Calculated properties

According to PBE, the (010) surface of HfSiO4 (space group Cmmm) (9.8 Å film) (remark: doubtful) has a computed band gap of 1.13 eV. In the lab, bulk HfSiO4 (amorphous) shows a band gap of 6.0 eV.